[r²SCAN with HSE06 band edges] CoSi₂ on top of Si(110), with segregated S (remark: this method failed a lab check: a barrier's change on adding atoms): φ_Bn = 0.360 eV, φ_Bp = 0.759 eV
[r²SCAN+rVV10 with HSE06 band edges] cubic ScAl₃(100) on a cubic AlAs(100) substrate, coincidence cell 2 (remark: this method failed a lab check: a barrier's change between two metals on one substrate): φ_Bn = 1.13 eV, φ_Bp = 0.852 eV
[r²SCAN+rVV10 with HSE06 band edges] Fm-3m Al(100) on R-3 CaSnF6(01-12) (remark: this method failed a lab check: a barrier's change between two metals on one substrate): φ_Bn = 0.509 eV, φ_Bp = 7.46 eV
[r²SCAN with HSE06 band edges] Ti on top of In₂AsP(110) (remark: this method failed a lab check: a barrier's change between two contacts on one III–V crystal; this method failed a lab check: a barrier's change between two nitrides or other such compounds on Si or Ge): φ_Bn = -0.0114 eV, φ_Bp = 0.762 eV
[r²SCAN+rVV10 with HSE06 band edges] Sb₂O₃(100)/Au(111) interface: φ_Bn = 1.33 eV
[r²SCAN+rVV10 with HSE06 band edges] Fm-3m Pd(100) on Fd-3m ZnAl2O4(110) (remark: this method failed a lab check: a barrier's change between two metals on one substrate): φ_Bn = 2.77 eV, φ_Bp = 3.27 eV
[r²SCAN with HSE06 band edges] TaSi₂ on top of AlGaAs₂(110) (remark: this method failed a lab check: a barrier's change between two contacts on one III–V crystal; this method failed a lab check: a barrier's change between two nitrides or other such compounds on Si or Ge): φ_Bn = 0.922 eV, φ_Bp = 0.817 eV
[r²SCAN+rVV10 with HSE06 band edges] WC-type MoP(101̄1) on a SnSe(010) [Cmcm] substrate (remark: this method failed a lab check: a barrier's change between two metals on one substrate): φ_Bn = -0.300 eV, φ_Bp = 0.790 eV
[r²SCAN with HSE06 band edges] Ti on top of CdZnTe₂(001) (remark: this method failed a lab check: a barrier's change between two contacts on one III–V crystal; this method failed a lab check: a barrier's change between two nitrides or other such compounds on Si or Ge): φ_Bn = 0.895 eV, φ_Bp = 0.582 eV
[r²SCAN+rVV10 with HSE06 band edges] hexagonal Tb(0001) on a monoclinic Sc₂Si₂O₇(010) substrate, coincidence cell 2 (remark: this method failed a lab check: a barrier's change between two metals on one substrate; 4f levels left out): φ_Bn = 1.18 eV, φ_Bp = 5.21 eV
[r²SCAN+rVV10 with HSE06 band edges] bcc Nb(110) on an orthorhombic OsP₂(101) substrate, coincidence cell 2 (remark: this method failed a lab check: a barrier's change between two metals on one substrate): φ_Bn = 0.605 eV, φ_Bp = 0.771 eV
[r²SCAN+rVV10 with HSE06 band edges] orthorhombic Cu₂SnTe₃(010) on a cubic AlAs(100) substrate (remark: this method failed a lab check: a barrier's change between two metals on one substrate): φ_Bn = 1.10 eV, φ_Bp = 0.882 eV
[r²SCAN+rVV10 with HSE06 band edges] ML PtS₂ contacted by Ti(0001) (remark: the sheet didn't stay whole; this method failed a lab check: a barrier's change between two contacts, against spectra): φ_Bn = 2.10 eV, φ_Bp = 0.551 eV
[r²SCAN+rVV10 with HSE06 band edges] fcc Ag(100) on a rhombohedral CaCN₂(011̄2) substrate (remark: this method failed a lab check: a barrier's change between two metals on one substrate): φ_Bn = 2.65 eV, φ_Bp = 2.21 eV
[r²SCAN+rVV10 with HSE06 band edges] CrB-type NiB(010) on a cubic GeTe(100) substrate (remark: this method failed a lab check: a barrier's change between two metals on one substrate): φ_Bn = 0.273 eV, φ_Bp = 0.00872 eV
[r²SCAN+rVV10 with HSE06 band edges] Fm-3m ZrN(100) on Fd-3m C(100) (remark: this method failed a lab check: a barrier's change between two metals on one substrate): φ_Bn = 4.78 eV, φ_Bp = 0.525 eV
[r²SCAN+rVV10 with HSE06 band edges] C40 NbGe₂(101̄0) on a tetragonal AgLaOS(001) substrate, coincidence cell 2 (remark: this method failed a lab check: a barrier's change between two metals on one substrate): φ_Bn = 0.872 eV, φ_Bp = 1.52 eV
[r²SCAN+rVV10 with HSE06 band edges] A15 Cr₃Si(110) on an orthorhombic MoO₃(100) substrate (remark: this method failed a lab check: a barrier's change between two metals on one substrate): φ_Bn = 0.180 eV, φ_Bp = 3.02 eV
[r²SCAN+rVV10 with HSE06 band edges] rhombohedral PdCoO₂(011̄2) on a cubic RbH(100) substrate (remark: this method failed a lab check: a barrier's change between two metals on one substrate): φ_Bn = 2.39 eV, φ_Bp = 1.51 eV
[r²SCAN+rVV10 with HSE06 band edges] cubic NbC(100) on a tetragonal CuGaS₂(101) substrate (remark: this method failed a lab check: a barrier's change between two metals on one substrate): φ_Bn = 0.620 eV, φ_Bp = 1.56 eV
[r²SCAN+rVV10 with HSE06 band edges] fcc Al(110) on a rhombohedral AlF₃(101̄4) substrate (remark: this method failed a lab check: a barrier's change between two metals on one substrate): φ_Bn = 2.75 eV, φ_Bp = 8.00 eV
[r²SCAN+rVV10 with HSE06 band edges] WO₃(1̄01)/Ag(001) interface: φ_Bn = 0.0543 eV
[r²SCAN+rVV10 with HSE06 band edges] ML WSi₂N₄ contacted by Pt₃Sn(111) (remark: this method failed a lab check: a barrier's change between two contacts, against spectra): φ_Bn = 1.32 eV, φ_Bp = 1.37 eV
[r²SCAN with hybrid band edges] a-Al₀.₉Ga₀.₁O₁.₅/GaN heterojunction (remark: a learned potential made the glass; this method failed a lab check: barrier for electrons): conduction band lineup (Al₀.₉Ga₀.₁O₁.₅ measured from GaN) = 2.34 eV